Calculated properties

ZrO2:Sc (Pca2₁, 6.25% cation-site substitution, 1.56% of O sites vacant for charge balance), (001) film, -2% biaxial strain, Zr30Sc2O63 SQS cell, homogeneous polarization switching via Pbcm with O crossing the cation planes by HSE06 on r2SCAN+rVV10 geometries (remark: the band's highest image may be no saddle) => calculated band gap E_g (at the transition state) 4.62 eV